## trigonal Zn₂SrCs₃F₉ [P-3m1]
r2SCAN meta-GGA results
conduction-band effective mass: 0.51 m₀